Calculated properties

r2SCAN gives AuCu3Pd in Cm (remark: doubtful) an enthalpy of mixing ΔH_mix from the I4/m end members PdCu4 and PdAu4 of -16.92 meV per atom.